First-principles data

Crystal, Space group, Case, Method, Remark, Surface energy per unit area [J m⁻²], measured
hexagonal Al1 Zr3, P63/mmc, "(0001) surface, film 10.0 angstroms in thickness", EAM (force field), -, 1.21, -
diaspore (HAlO2), -, "(010) surface, film 7.1 angstroms in thickness", PBEsol, -, 1.84, "HAlO2 (boehmite, Cmcm): mean surface energy = 0.5 J/m²"
orthorhombic O2 Ti1, Pnma, "(010) surface, film 3.8 angstroms in thickness", PET-OMAD-S (machine-learned potential), -, 0.38, "O2 Ti1 (rutile, P42/mnm): mean surface energy = 2.2 J/m² (surface enthalpy)"
lacunar spinel GaTa4Se8, -, "(001) surface, film 15.5 angstroms in thickness", PET-OMat-S (machine-learned potential), -, 0.27, -
loellingite FeAs2, -, "(100) surface, film 10.5 angstroms in thickness", PBEsol, doubtful, 2.37, -
CoAuSi4, R-3m, "(11-20) surface, 5.9 Å film", PET-OMat-S (machine-learned potential), -, 1.01, -
monoclinic Ge2 Sb1 Sc1 Te5, Cm, "(010) surface, film 8.9 angstroms in thickness", MACE-MPA-0 (machine-learned potential), -, 0.15, -
hexagonal close-packed Na, -, "(0001) surface, film 9.3 angstroms in thickness", EAM (force field), -, 0.13, Na (Im-3m): mean surface energy = 0.28 J/m²